DFT results

Formula, System, Method, Remark, Thermochemical threshold energy at 0 K [eV]
"dissociative electron ionisation of an isolated LaBr₂ molecule giving neutral LaBr, Br⁺ and 2 outgoing electrons", -, r2SCAN-D4//ωB97X-D3(BJ), not checked against measurements; a ground state's spin is unsure, 16.41
loss of H⁻ from SiH₂(PH₃) on gas-phase electron attachment to leave neutral SiH(PH₃), -, CCSD(T)//ωB97X-D3(BJ), not checked against measurements, 2.48
gas-phase ion-pair formation e⁻ + BMe(OiPr) → B(OiPr)⁺ + CH3⁻ + e⁻, -, ωB97M-V//ωB97X-D3(BJ), not checked against measurements, 10.86
OsOCl₂⁺ formation from gas-phase OsO₂Cl₂ (e⁻ + OsO₂Cl₂ → OsOCl₂⁺ + O + 2e⁻), -, r2SCAN-D4//ωB97X-D3(BJ), not checked against measurements, 13.97
the gas-phase dissociative electron attachment e⁻ + MoCl5(NHMe2) → MoCl5⁻ + HNMe2, -, B2GP-PLYP-D3(BJ)//ωB97X-D3(BJ), not checked against measurements, -2.71
gas-phase dissociative ionization e⁻ + GaH3(PMe3) → GaH3⁺ (as loosely held pieces) + PMe3 + 2 e⁻, -, B2GP-PLYP-D3(BJ)//ωB97X-D3(BJ), not checked against measurements, 11.20
ReO₂Cl⁺ formation from gas-phase ReO₃Cl (e⁻ + ReO₃Cl → ReO₂Cl⁺ + O + 2e⁻), -, B2GP-PLYP-D3(BJ)//ωB97X-D3(BJ), not checked against measurements, 15.88
gas-phase ion-pair formation e⁻ + GaH2(SiMe3) → GaH2⁻ + SiMe3⁺ + e⁻, -, PBE0-D3(BJ)//ωB97X-D3(BJ), not checked against measurements, 7.97
electron-attachment-induced fragmentation of vapor-phase SbOBr₃ into SbOBr₂⁻ and neutral Br, -, B2GP-PLYP-D3(BJ)//ωB97X-D3(BJ), not checked against measurements, -1.94
electron-impact fragmentation of Al(CF₃)Cl₂ gas into a rearranged Al(CF₃)Cl⁺ cation and the atomic anion Cl⁻, -, ωB97M-V//ωB97X-D3(BJ), not checked against measurements, 7.81
the gas-phase dissociative electron attachment e⁻ + XeF4 → XeF3⁻ + F, -, B2GP-PLYP-D3(BJ)//ωB97X-D3(BJ), not checked against measurements, -2.03
the gas-phase dissociative ionization e⁻ + Mo(iPrCp)2H2 → Mo(iPrCp)2H⁺ (rearranged) + H + 2 e⁻, -, ωB97M-V//ωB97X-D3(BJ), not checked against measurements; a ground state's spin is unsure, 8.58
electron-attachment-induced fragmentation of vapor-phase GaBr₃ into GaBr₂⁻ and neutral Br, -, r2SCAN-D4//ωB97X-D3(BJ), not checked against measurements, 0.47
gas-phase dissociative electron attachment e⁻ + Ga(OMe)3 → Ga(OMe)2 + OCH3⁻, -, B2GP-PLYP-D3(BJ)//ωB97X-D3(BJ), not checked against measurements, 2.26
the gas-phase dissociative ionization e⁻ + CH2FCH2 → CH2F + CH2⁺ + 2 e⁻, parent molecule: 2-fluoroethyl radical, B2GP-PLYP-D3(BJ)//ωB97X-D3(BJ), not checked against measurements, 14.48
the gas-phase dissociative ionization e⁻ + HfCl(NMe2) → Hf(NMe2)⁺ + Cl + 2 e⁻, -, PBE0-D3(BJ)//ωB97X-D3(BJ), not checked against measurements; the spin-orbit correction may lower a closed shell slightly too much, 11.07
gas-phase DEA pathway from C₃H₈ to the fragment anion CH₃⁻ and its neutral counterpart C₂H₅, parent molecule: propane, CCSD(T)//ωB97X-D3(BJ), not checked against measurements, 3.69
loss of F⁻ from C₂F₃I on gas-phase electron attachment to leave neutral CF₂CI, parent molecule: trifluoroiodoethylene, B2GP-PLYP-D3(BJ)//ωB97X-D3(BJ), not checked against measurements, 1.48
reaction SiH(CF₃)(g) + e⁻ → SiH⁺(g) + CF₃(g) + 2e⁻, -, ωB97M-V//ωB97X-D3(BJ), not checked against measurements, 10.87
gas-phase dissociative ionization e⁻ + W(SiMe3)F5 → W(SiMe3)F4⁺ + F + 2 e⁻, -, ωB97M-V//ωB97X-D3(BJ), not checked against measurements; a ground state's spin is unsure, 11.94
gas-phase dissociative ionization e⁻ + BCl3(py) → BCl2(py)⁺ + Cl + 2 e⁻, py: pyridine, ωB97M-V//ωB97X-D3(BJ), not checked against measurements, 9.73
gas-phase dissociative electron attachment e⁻ + TiF3(NMe2) → TiF2(NMe2)⁻ + F, -, ωB97M-V//ωB97X-D3(BJ), not checked against measurements; a ground state's spin is unsure, 5.21
SnCl₃⁺ formation from gas-phase SnCl₃I (e⁻ + SnCl₃I → SnCl₃⁺ + I + 2e⁻), -, PBE0-D3(BJ)//ωB97X-D3(BJ), not checked against measurements, 11.10
gas-phase dissociative electron attachment e⁻ + GeMe3(OtBu) → GeMe2(OtBu)⁻ + CH3, -, B2GP-PLYP-D3(BJ)//ωB97X-D3(BJ), not checked against measurements, 1.81
gas-phase DEA pathway from TiF(OH)₃ to the fragment anion OH⁻ and its neutral counterpart TiF(OH)₂, -, r2SCAN-D4//ωB97X-D3(BJ), not checked against measurements, 3.09
the gas-phase dissociative electron attachment e⁻ + WF2 → WF + F⁻, -, ωB97M-V//ωB97X-D3(BJ), not checked against measurements; a ground state's spin is unsure, 3.27
the gas-phase dissociative ionization e⁻ + GaH2Br → GaHBr⁺ + H + 2 e⁻, -, CCSD(T)//ωB97X-D3(BJ), not checked against measurements, 10.71
the gas-phase dissociative electron attachment e⁻ + WCp2H2 → WCp2H + H⁻, -, ωB97M-V//ωB97X-D3(BJ), not checked against measurements, 2.31
NbO₂⁺ formation from gas-phase NbO₂Br (e⁻ + NbO₂Br → NbO₂⁺ + Br + 2e⁻), -, ωB97M-V//ωB97X-D3(BJ), not checked against measurements, 11.82
"dissociative electron ionisation of an isolated TaH₂F molecule giving neutral TaHF, H⁺ and 2 outgoing electrons", -, r2SCAN-D4//ωB97X-D3(BJ), not checked against measurements; a ground state's spin is unsure, 16.88
the gas-phase ion-pair formation e⁻ + InPhCl2 → InPhCl⁺ + Cl⁻ + e⁻, -, r2SCAN-D4//ωB97X-D3(BJ), not checked against measurements, 7.16
"dissociative electron ionisation of an isolated SnH₂(OH)₂ molecule giving neutral SnH(OH)₂, H⁺ and 2 outgoing electrons", -, CCSD(T)//ωB97X-D3(BJ), not checked against measurements, 16.73